We ran HSE06+SOC on p-type conduction in 3R-MoSe2 [R3m] and found that its Seebeck coefficient at 900 K (doping 1e+18 per cm³) is 640 μV/K, its Seebeck coefficient at 900 K (doping 1e+19 per cm³) is 445 μV/K, its Seebeck coefficient at 900 K (doping 1e+20 per cm³) is 257 μV/K and its Seebeck coefficient at 900 K (doping 1e+21 per cm³) is 119 μV/K.
When mobile electrons in La3WO6(BO3) [P63] is calculated with r2SCAN+SOC (remark: The electrons are so heavy that they may hop rather than move in bands, which the calculation assumes), the Seebeck coefficient at 900 K (doping 1e+18 per cm³) is -761 μV/K, the Seebeck coefficient at 900 K (doping 1e+19 per cm³) is -563 μV/K, the Seebeck coefficient at 900 K (doping 1e+20 per cm³) is -364 μV/K and the Seebeck coefficient at 900 K (doping 1e+21 per cm³) is -162 μV/K.
When p-type conduction in sylvanite AgAuTe4 is calculated with r2SCAN+SOC (remark: The undoped crystal's own electrons and holes change the coefficient by 10 μV/K or more up to 10²⁰ per cm³ at 300 K, up to 10²⁰ at 600 K and up to 10²⁰ at 900 K, and the second set's often at heavier doping and lower temperature too. Those values, of which some even have their sign reversed, hang on the overlap, and on giving electrons and holes the same relaxation time. r2SCAN can close a real gap. HSE06 gives these bands a gap of 0.05 eV), the Seebeck coefficient at 900 K (doping 1e+18 per cm³) is -8 μV/K, the Seebeck coefficient at 900 K (doping 1e+19 per cm³) is -3 μV/K, the Seebeck coefficient at 900 K (doping 1e+20 per cm³) is 47 μV/K and the Seebeck coefficient at 900 K (doping 1e+21 per cm³) is 104 μV/K.
When holes in BaSr5Te6 [C2/m] is calculated with r2SCAN+SOC, the Seebeck coefficient at 900 K (doping 1e+18 per cm³) is 620 μV/K, the Seebeck coefficient at 900 K (doping 1e+19 per cm³) is 423 μV/K, the Seebeck coefficient at 900 K (doping 1e+20 per cm³) is 232 μV/K and the Seebeck coefficient at 900 K (doping 1e+21 per cm³) is 83 μV/K.
We ran r2SCAN+SOC on p-type conduction in Sn3O4 [P21/c] and found that its Seebeck coefficient at 900 K (doping 1e+18 per cm³) is 773 μV/K, its Seebeck coefficient at 900 K (doping 1e+19 per cm³) is 575 μV/K, its Seebeck coefficient at 900 K (doping 1e+20 per cm³) is 376 μV/K and its Seebeck coefficient at 900 K (doping 1e+21 per cm³) is 178 μV/K.
We ran r2SCAN+SOC on p-type conduction in PbSn3Te4 [Pm-3m] (remark: The undoped crystal's own electrons and holes change the coefficient by 10 μV/K or more up to 10¹⁹ per cm³ at 300 K, up to 10¹⁹ at 600 K and up to 10²⁰ at 900 K, and the second set's often at heavier doping and lower temperature too. Those values hang on the overlap, and on giving electrons and holes the same relaxation time. r2SCAN can close a real gap. HSE06 gives these bands no gap) and found that its Seebeck coefficient at 900 K (doping 1e+18 per cm³) is 99 μV/K, its Seebeck coefficient at 900 K (doping 1e+19 per cm³) is 120 μV/K, its Seebeck coefficient at 900 K (doping 1e+20 per cm³) is 195 μV/K and its Seebeck coefficient at 900 K (doping 1e+21 per cm³) is 92 μV/K.
When mobile electrons in CuNbO3 [P21/c] is calculated with r2SCAN+SOC (remark: The undoped crystal's own electrons and holes change the coefficient by 10 μV/K or more up to 10¹⁸ per cm³ at 600 K and up to 10¹⁹ at 900 K, and the second set's often at heavier doping and lower temperature too. Those values hang on the gap, and on giving electrons and holes the same relaxation time. r2SCAN usually makes a gap too narrow. HSE06 gives these bands a gap of 1.80 eV), the Seebeck coefficient at 900 K (doping 1e+18 per cm³) is -446 μV/K, the Seebeck coefficient at 900 K (doping 1e+19 per cm³) is -494 μV/K, the Seebeck coefficient at 900 K (doping 1e+20 per cm³) is -358 μV/K and the Seebeck coefficient at 900 K (doping 1e+21 per cm³) is -181 μV/K.
When p-type conduction in cubic CsCaBr3 is calculated with r2SCAN+SOC, the Seebeck coefficient at 900 K (doping 1e+18 per cm³) is 803 μV/K, the Seebeck coefficient at 900 K (doping 1e+19 per cm³) is 605 μV/K, the Seebeck coefficient at 900 K (doping 1e+20 per cm³) is 407 μV/K and the Seebeck coefficient at 900 K (doping 1e+21 per cm³) is 214 μV/K.
We ran HSE06+SOC on mobile electrons in Y4C3 [I-43d] and found that its Seebeck coefficient at 900 K (doping 1e+18 per cm³) is -613 μV/K, its Seebeck coefficient at 900 K (doping 1e+19 per cm³) is -426 μV/K, its Seebeck coefficient at 900 K (doping 1e+20 per cm³) is -239 μV/K and its Seebeck coefficient at 900 K (doping 1e+21 per cm³) is -104 μV/K.
We ran HSE06+SOC on mobile electrons in RbLi(BH4)2 [Cmc21] and found that its Seebeck coefficient at 900 K (doping 1e+18 per cm³) is -585 μV/K, its Seebeck coefficient at 900 K (doping 1e+19 per cm³) is -387 μV/K, its Seebeck coefficient at 900 K (doping 1e+20 per cm³) is -198 μV/K and its Seebeck coefficient at 900 K (doping 1e+21 per cm³) is -57 μV/K.
When electrons in AgGeSbO5 [C2/c] is calculated with HSE06+SOC, the Seebeck coefficient at 900 K (doping 1e+18 per cm³) is -489 μV/K, the Seebeck coefficient at 900 K (doping 1e+19 per cm³) is -294 μV/K and the Seebeck coefficient at 900 K (doping 1e+20 per cm³) is -122 μV/K.
We ran HSE06+SOC on electrons in Cs2ZrO3 [Cmcm] and found that its Seebeck coefficient at 900 K (doping 1e+18 per cm³) is -677 μV/K, its Seebeck coefficient at 900 K (doping 1e+19 per cm³) is -479 μV/K, its Seebeck coefficient at 900 K (doping 1e+20 per cm³) is -284 μV/K and its Seebeck coefficient at 900 K (doping 1e+21 per cm³) is -106 μV/K.
When mobile electrons in CsICl2 [R-3m] is calculated with r2SCAN+SOC, the Seebeck coefficient at 900 K (doping 1e+18 per cm³) is -803 μV/K, the Seebeck coefficient at 900 K (doping 1e+19 per cm³) is -605 μV/K, the Seebeck coefficient at 900 K (doping 1e+20 per cm³) is -406 μV/K and the Seebeck coefficient at 900 K (doping 1e+21 per cm³) is -208 μV/K.
When p-type conduction in Bi3InTa4O16 [P1] is calculated with HSE06+SOC, the Seebeck coefficient at 900 K (doping 1e+18 per cm³) is 733 μV/K, the Seebeck coefficient at 900 K (doping 1e+19 per cm³) is 534 μV/K, the Seebeck coefficient at 900 K (doping 1e+20 per cm³) is 335 μV/K and the Seebeck coefficient at 900 K (doping 1e+21 per cm³) is 131 μV/K.
When p-type conduction in RbSbBrF3 [P-1] is calculated with HSE06+SOC (remark: The holes are so heavy that they may hop rather than move in bands, which the calculation assumes), the Seebeck coefficient at 900 K (doping 1e+18 per cm³) is 788 μV/K, the Seebeck coefficient at 900 K (doping 1e+19 per cm³) is 589 μV/K, the Seebeck coefficient at 900 K (doping 1e+20 per cm³) is 390 μV/K and the Seebeck coefficient at 900 K (doping 1e+21 per cm³) is 188 μV/K.
We ran r2SCAN+SOC on holes in Ta2Co2AlSb [I-42d] (remark: The undoped crystal's own electrons and holes change the coefficient by 10 μV/K or more up to 10¹⁹ per cm³ at 900 K, and the second set's often at heavier doping and lower temperature too. Those values hang on the gap, and on giving electrons and holes the same relaxation time. HSE06 gives these bands a gap of 1.31 eV) and found that its Seebeck coefficient at 900 K (doping 1e+18 per cm³) is 319 μV/K, its Seebeck coefficient at 900 K (doping 1e+19 per cm³) is 597 μV/K, its Seebeck coefficient at 900 K (doping 1e+20 per cm³) is 412 μV/K and its Seebeck coefficient at 900 K (doping 1e+21 per cm³) is 229 μV/K.
We ran HSE06 on mobile electrons in RbTbS2 [R-3m] and found that its Seebeck coefficient at 900 K (doping 1e+18 per cm³) is -672 μV/K, its Seebeck coefficient at 900 K (doping 1e+19 per cm³) is -474 μV/K, its Seebeck coefficient at 900 K (doping 1e+20 per cm³) is -280 μV/K and its Seebeck coefficient at 900 K (doping 1e+21 per cm³) is -112 μV/K.
We ran r2SCAN+SOC on mobile electrons in SrBi2Nb2O9 [Cmc21] and found that its Seebeck coefficient at 900 K (doping 1e+18 per cm³) is -676 μV/K, its Seebeck coefficient at 900 K (doping 1e+19 per cm³) is -478 μV/K, its Seebeck coefficient at 900 K (doping 1e+20 per cm³) is -280 μV/K and its Seebeck coefficient at 900 K (doping 1e+21 per cm³) is -98 μV/K.
When mobile electrons in Ta12WO33 [C2] is calculated with r2SCAN+SOC, the Seebeck coefficient at 900 K (doping 1e+18 per cm³) is -623 μV/K, the Seebeck coefficient at 900 K (doping 1e+19 per cm³) is -425 μV/K, the Seebeck coefficient at 900 K (doping 1e+20 per cm³) is -232 μV/K and the Seebeck coefficient at 900 K (doping 1e+21 per cm³) is -82 μV/K.
We ran HSE06+SOC on mobile electrons in BaAl2As2 [P21/c] and found that its Seebeck coefficient at 900 K (doping 1e+18 per cm³) is -672 μV/K, its Seebeck coefficient at 900 K (doping 1e+19 per cm³) is -475 μV/K, its Seebeck coefficient at 900 K (doping 1e+20 per cm³) is -282 μV/K and its Seebeck coefficient at 900 K (doping 1e+21 per cm³) is -116 μV/K.
When mobile electrons in TlLuS2 [R-3m] is calculated with HSE06+SOC, the Seebeck coefficient at 900 K (doping 1e+18 per cm³) is -697 μV/K, the Seebeck coefficient at 900 K (doping 1e+19 per cm³) is -499 μV/K, the Seebeck coefficient at 900 K (doping 1e+20 per cm³) is -303 μV/K and the Seebeck coefficient at 900 K (doping 1e+21 per cm³) is -126 μV/K.
We ran r2SCAN+SOC on mobile electrons in RbYTe2 [P63/mmc] and found that its Seebeck coefficient at 900 K (doping 1e+18 per cm³) is -681 μV/K, its Seebeck coefficient at 900 K (doping 1e+19 per cm³) is -484 μV/K, its Seebeck coefficient at 900 K (doping 1e+20 per cm³) is -289 μV/K and its Seebeck coefficient at 900 K (doping 1e+21 per cm³) is -120 μV/K.
When mobile electrons in WO(P2O7) [C2/m] is calculated with r2SCAN+SOC, the Seebeck coefficient at 900 K (doping 1e+18 per cm³) is -770 μV/K, the Seebeck coefficient at 900 K (doping 1e+19 per cm³) is -572 μV/K, the Seebeck coefficient at 900 K (doping 1e+20 per cm³) is -373 μV/K and the Seebeck coefficient at 900 K (doping 1e+21 per cm³) is -173 μV/K.
We ran r2SCAN+SOC on p-type conduction in Cu2O [P21/m] (remark: The undoped crystal's own electrons and holes change the coefficient by 10 μV/K or more up to 10²⁰ per cm³ at 300 K, up to 10²⁰ at 600 K and up to 10²¹ at 900 K, and the second set's often at heavier doping and lower temperature too. Those values, of which some even have their sign reversed, hang on the overlap, and on giving electrons and holes the same relaxation time. r2SCAN can close a real gap. HSE06 gives these bands a gap of 0.35 eV) and found that its Seebeck coefficient at 900 K (doping 1e+18 per cm³) is -12 μV/K, its Seebeck coefficient at 900 K (doping 1e+19 per cm³) is -9 μV/K, its Seebeck coefficient at 900 K (doping 1e+20 per cm³) is 20 μV/K and its Seebeck coefficient at 900 K (doping 1e+21 per cm³) is 99 μV/K.
When mobile electrons in cubic Ba2BiSbO6 is calculated with r2SCAN+SOC, the Seebeck coefficient at 900 K (doping 1e+18 per cm³) is -640 μV/K, the Seebeck coefficient at 900 K (doping 1e+19 per cm³) is -443 μV/K, the Seebeck coefficient at 900 K (doping 1e+20 per cm³) is -251 μV/K and the Seebeck coefficient at 900 K (doping 1e+21 per cm³) is -97 μV/K.
When p-type conduction in Cd4TeSe3 [R3m] is calculated with HSE06+SOC, the Seebeck coefficient at 900 K (doping 1e+18 per cm³) is 264 μV/K, the Seebeck coefficient at 900 K (doping 1e+19 per cm³) is 314 μV/K and the Seebeck coefficient at 900 K (doping 1e+20 per cm³) is 132 μV/K.
When p-type conduction in kurgantaite (SrCaB5O9Cl·H2O) is calculated with r2SCAN+SOC, the Seebeck coefficient at 900 K (doping 1e+18 per cm³) is 784 μV/K, the Seebeck coefficient at 900 K (doping 1e+19 per cm³) is 585 μV/K, the Seebeck coefficient at 900 K (doping 1e+20 per cm³) is 387 μV/K and the Seebeck coefficient at 900 K (doping 1e+21 per cm³) is 186 μV/K.
We ran HSE06+SOC on mobile electrons in GeSiO4 [P3121] and found that its Seebeck coefficient at 900 K (doping 1e+18 per cm³) is -542 μV/K, its Seebeck coefficient at 900 K (doping 1e+19 per cm³) is -346 μV/K and its Seebeck coefficient at 900 K (doping 1e+20 per cm³) is -162 μV/K.
We ran r2SCAN+SOC on holes in Sr2Pd3O8 [R-3m] (remark: The undoped crystal's own electrons and holes change the coefficient by 10 μV/K or more up to 10¹⁸ per cm³ at 600 K and up to 10¹⁹ at 900 K, and the second set's often at heavier doping and lower temperature too. Those values, of which some even have their sign reversed, hang on the gap, and on giving electrons and holes the same relaxation time. r2SCAN usually makes a gap too narrow. HSE06 gives these bands a gap of 2.35 eV) and found that its Seebeck coefficient at 900 K (doping 1e+18 per cm³) is -71 μV/K, its Seebeck coefficient at 900 K (doping 1e+19 per cm³) is 223 μV/K, its Seebeck coefficient at 900 K (doping 1e+20 per cm³) is 357 μV/K and its Seebeck coefficient at 900 K (doping 1e+21 per cm³) is 173 μV/K.
When holes in Te2SO7 [Pmn21] is calculated with HSE06+SOC, the Seebeck coefficient at 900 K (doping 1e+18 per cm³) is 754 μV/K, the Seebeck coefficient at 900 K (doping 1e+19 per cm³) is 556 μV/K, the Seebeck coefficient at 900 K (doping 1e+20 per cm³) is 359 μV/K and the Seebeck coefficient at 900 K (doping 1e+21 per cm³) is 170 μV/K.
When p-type conduction in BaAg2GeSeS3 [Cm] is calculated with r2SCAN+SOC (remark: The undoped crystal's own electrons and holes change the coefficient by 10 μV/K or more up to 10¹⁸ per cm³ at 900 K, and the second set's often at heavier doping and lower temperature too. Those values hang on the gap, and on giving electrons and holes the same relaxation time. r2SCAN usually makes a gap too narrow. HSE06 gives these bands a gap of 1.44 eV), the Seebeck coefficient at 900 K (doping 1e+18 per cm³) is 517 μV/K, the Seebeck coefficient at 900 K (doping 1e+19 per cm³) is 371 μV/K, the Seebeck coefficient at 900 K (doping 1e+20 per cm³) is 190 μV/K and the Seebeck coefficient at 900 K (doping 1e+21 per cm³) is 89 μV/K.
We ran r2SCAN+SOC on p-type conduction in BaCaAg2P2 [P-3m1] (remark: The undoped crystal's own electrons and holes change the coefficient by 10 μV/K or more up to 10¹⁹ per cm³ at 600 K and up to 10¹⁹ at 900 K, and the second set's often at heavier doping and lower temperature too. Those values hang on the gap, and on giving electrons and holes the same relaxation time. r2SCAN usually makes a gap too narrow. HSE06 gives these bands a gap of 0.56 eV) and found that its Seebeck coefficient at 900 K (doping 1e+18 per cm³) is 99 μV/K, its Seebeck coefficient at 900 K (doping 1e+19 per cm³) is 139 μV/K and its Seebeck coefficient at 900 K (doping 1e+20 per cm³) is 150 μV/K.